Computed values

Ti2HfN3 (No. 11) | GGA-PBE | compression modulus 259 GPa
TaAs (Fm-3m) | GGA-PBE | compression modulus 156 GPa